Calculated properties

r²SCAN predicts that Tl3U (space group Pm-3m) has a N_6d(EF) of U in states/(eV·U atom) of 0.64, a N_5f(EF) of U in states/(eV·U atom) of 0.72, a N_6s(EF) of Tl in states/(eV·Tl atom) of 0.074 and a N_6p(EF) of Tl in states/(eV·Tl atom) of 0.27.